DFT results

Calculations on a neutral N vacancy in Al2CmN3 (Cmc21) with r2SCAN yield a change in total cell magnetization due to one vacancy of 1 Bohr magnetons.